When a slab model of the (100) surface of Fr₄OCl₂ (about 14 Å thick (on the ordered crystal's own axes), with Cs for the outermost Fr) is calculated with PBEsol, the CBM depth below vacuum is 1.76 eV. We ran HISS on a sheet of MnCr2O8 in P-3 (1 layer) and found that its CBM depth below vacuum is 7.05 eV. When the (10-10) surface of Pb2SnS2Te in P-3m1 (3.7 Å film) is calculated with SCAN+rVV10 (remark: doubtful: the cell's symmetry or starting geometry may have kept it from a lower structure), the CBM depth below vacuum is 3.85 eV. We ran r2SCAN on a sheet of Hf4ZrS8Te2 and found that its CBM depth below vacuum is 4.98 eV. When the (001) monoclinic ScBiO₄ surface in P2/c, #13 (10.6 Å film) is calculated with HISS, the CBM depth below vacuum is 5.78 eV. When the (001) tetragonal Ti₂GeO₆ surface in P4₂/mnm, #136 (17.6 Å film) is calculated with r2SCAN, the CBM depth below vacuum is 4.37 eV. When the (11-20) surface of In3GaAs4 in P3m1 (10.5 Å film) is calculated with MVS, the CBM depth below vacuum is 3.65 eV. When the (001) monoclinic FrAlPo₂ surface in C2/c, #15 (12.3 Å film) is calculated with r2SCAN, the CBM depth below vacuum is 2.76 eV.